Simulation summary

Formula, Symmetry, Case, Theory, Remark, Result
alpha-aluminium oxide, -, "zinc substitutional on aluminum neighboring a chlorine substitutional on oxygen, charge +1, spin 1/2, about C1 symmetry, nucleus: Al with 5 O at 1.78 to 2.03 Å and 1 Cl at 2.25 Å, 2.03 Å from the atom with the most spin", r²SCAN on HSE06 geometries, "the sign means little, as η is near 1", ²⁷Al CQ 4.77 MHz
wurtzite AlN, P63mc, "Ge on Al's site next to S on N's site, charge +1, spin 1/2, about Cs symmetry, nucleus: Al with 4 N at 1.88 to 1.90 Å, 4.92 Å from the atom with the most spin, mean of 2 alike", PBEsol on HSE06 geometries, this charge is never the stable one, ²⁷Al CQ 1.67 MHz; ∫(ρ↑ − ρ↓) dV over the atom's Voronoi cell 0.005 electrons
cubic Y2O3, Ia-3, "Al on Y's site next to interstitial H, charge 0, spin 1/2, on the Y site with 6 O at a mean 2.28 Å, about C1 symmetry, nucleus: Al with 4 O at 1.85 to 1.89 Å, part of the defect, 4.0 Å from the atom with the most spin", PBEsol on HSE06 geometries, this charge is never the stable one, ²⁷Al CQ -3.28 MHz; ∫(ρ↑ − ρ↓) dV over the atom's Voronoi cell 0.000 electrons
hafnium zirconate, Pc, "silicon substitutional on hafnium neighboring an aluminum substitutional on hafnium, polar orthorhombic phase, Hf and Zr in alternate (001) planes, charge 0, spin 1/2, about C1 symmetry, nucleus: Al with 6 O at 1.83 to 2.08 Å, part of the defect, 1.83 Å from the atom with the most spin", HSE, "a lower, rearranged state exists", ²⁷Al CQ -7.68 MHz; ηQ 0.51; ∫(ρ↑ − ρ↓) dV over the atom's Voronoi cell -0.009 electrons; l = 0 projected spin population in the atom's PAW sphere -0.003 electrons; p contribution to the site's PAW-sphere spin magnetisation -0.005 electrons; d-orbital spin population in the atom's PAW sphere -0.001 electrons
rutile germanium oxide, -, "gallium substitutional on germanium neighboring an aluminum substitutional on germanium, charge 0, spin 1, about Cs symmetry, nucleus: Al with 6 O at 1.84 to 2.00 Å, part of the defect, 2.0 Å from the atom with the most spin", r²SCAN on HSE06 geometries, -, ²⁷Al CQ -4.16 MHz; ∫(ρ↑ − ρ↓) dV over the atom's Voronoi cell -0.008 electrons